First-principles data

Formula, Space group, System, Theory, Remark, Result
monoclinic CrTaTe4, "P2/m, #10", non-spin-polarized, vdW-DF-cx, -, N(E) within ~0.4 eV of E_F 0.817 states/eV per atom
W2GeSiO8, Cmm2, -, DFT (PBEsol), -, N(E) within ~0.4 eV of E_F 0.280 states/eV per atom
Ta5NbN6, Imm2, +0.8% biaxial strain in the (001) plane, DFT (PBE), -, N(E) within ~0.4 eV of E_F 0.122 states/eV per atom; strain energy E_s 2.740 meV atom⁻¹; average in-plane stress (σ_xx + σ_yy)/2 (tensile > 0) 4.804 GPa
tetragonal pentatantalum trisilicide, -, -, rSCAN, -, N(E) within ~0.4 eV of E_F 0.342 states/eV per atom
InAg3O2, Pmma, -, WC, -, N(E) within ~0.4 eV of E_F 0.188 states/eV per atom
monoclinic Hf2NiSi8Ti, "Pm, #6", "(001) biaxial strain, ε = +1.5%", DFT (PBE), -, N(E) within ~0.4 eV of E_F 0.286 states/eV per atom
Ta3CN2, Imm2, -, DFT (PBEsol), -, N(E) within ~0.4 eV of E_F 0.232 states/eV per atom; energy relative to the Amm2 ordering 3.984 meV atom⁻¹
monoclinic ordered WSe0.25Te1.75, "Pm, #6", -, PBE+D3(BJ), -, N(E) within ~0.4 eV of E_F 0.286 states/eV per atom
NbNi9Ga2, P4/mmm, +2% biaxial strain in the (001) plane, PW91, "doubtful: the average over energy may be far from the value at the Fermi level itself, and can even change the other way", N(E) within ~0.4 eV of E_F 0.557 states/eV per atom
trigonal ordered Ta0.25Nb0.75Te2, "P3m1, #156", -, PBE+D3(BJ), -, N(E) within ~0.4 eV of E_F 0.710 states/eV per atom
orthorhombic HfNbO4, "Pmmn, #59", under an applied pressure of 8 GPa, DFT (PBEsol), doubtful, N(E) within ~0.4 eV of E_F 0.522 states/eV per atom
monoclinic Ir2NiRuSi8, "Cm, #8", -, r2SCAN meta-GGA, -, N(E) within ~0.4 eV of E_F 0.338 states/eV per atom